Computed values

Nd2V3O10 in I4/mmm by DFT (r2SCAN) → density 5.57 g/cm³, energy above competing phases 172 meV/atom, states at Fermi level 0.24 per eV per atom
MgRu3Sb3 in P2/m by r²SCAN+rVV10 → density 9.22 g/cm³, energy above competing phases 110 meV/atom, cohesive energy 4.49 eV/atom, states at Fermi level 0.31 per eV per atom
Sc6MnNi in R3m by DFT (r2SCAN) → density 3.69 g/cm³, energy above competing phases 84 meV/atom, cohesive energy 4.08 eV/atom, states at Fermi level 0.85 per eV per atom
Ca2LuS3 in P-3m1 by DFT (r2SCAN) → density 4.51 g/cm³, energy above competing phases 7 meV/atom, cohesive energy 5.21 eV/atom, states at Fermi level 0.20 per eV per atom
InTaF8 in Fmm2 by r²SCAN+rVV10 → density 6.08 g/cm³, energy above competing phases -7 meV/atom, cohesive energy 5.04 eV/atom
Cr4Nb5O18 in P42nm by r²SCAN+U → density 5.38 g/cm³, states at Fermi level 0.049 per eV per atom
GaTaO4 in I41/a by DFT (PBEsol) → density 8.77 g/cm³, energy above competing phases 12 meV/atom
MoPdAg2 in P21/m by DFT (r2SCAN) → density 10.65 g/cm³, energy above competing phases 32 meV/atom, cohesive energy 3.90 eV/atom, states at Fermi level 0.35 per eV per atom
BaIrTe3 in P21/c by DFT (r2SCAN) → density 6.98 g/cm³, energy above competing phases 74 meV/atom, cohesive energy 4.18 eV/atom
Os2Si in Cmcm by DFT (r2SCAN) → density 17.13 g/cm³, cohesive energy 7.09 eV/atom, states at Fermi level 0.482 per eV per atom
FeTe4 in P21/c, spin-unpolarized by r²SCAN+rVV10 → density 7.29 g/cm³, cohesive energy 2.95 eV/atom, states at Fermi level 0.61 per eV per atom
titanium(IV) carbonate in R-3 by r²SCAN+rVV10 → density 2.80 g/cm³, energy above competing phases 53 meV/atom, cohesive energy 6.16 eV/atom
ZrTa2O7 in P1 by r²SCAN+rVV10 → density 7.66 g/cm³, energy above competing phases 35 meV/atom, cohesive energy 7.56 eV/atom
FePdTe2 in Pc by DFT (r2SCAN) → density 6.76 g/cm³, energy above competing phases 118 meV/atom, cohesive energy 3.46 eV/atom, states at Fermi level 0.40 per eV per atom
Nb4V3Mn11 in P4/mmm by DFT (PBEsol) → density 8.39 g/cm³, energy above competing phases 198 meV/atom, states at Fermi level 1.05 per eV per atom
BaHfAg4 in P2/m, spin-unpolarized by DFT (r2SCAN) → density 8.37 g/cm³, cohesive energy 3.48 eV/atom, states at Fermi level 0.407 per eV per atom